C1 Mo3 N1 Zr1 (Imm2, No. 44) by SevenNet-0 (machine-learned potential) -> bulk modulus 253 GPa
Al1 H3 K3 Sb3 Sc2 (R3, No. 146) by HSE06 -> bulk modulus 22 GPa
Ca1 Cu1 La1 Zn1 (P3m1, No. 156) by PET-OMat-S (machine-learned potential) -> bulk modulus 43 GPa
As1 Bi1 K2 Li4 (Pmm2, No. 25) by PET-OMat-S (machine-learned potential) -> bulk modulus 17 GPa
As1 Ge1 La2 Pd2 (P6̄m2, No. 187) by PBEsol -> bulk modulus 98 GPa
Cu2AlBSe4 (I-4) by PBEsol -> bulk modulus 86 GPa
Ag1 Al1 Hg2 S2 Se2 (Cm, No. 8) by PBEsol -> bulk modulus 46 GPa
Pt5Rh (P-62m) by PET-OMat-S (machine-learned potential) -> bulk modulus 230 GPa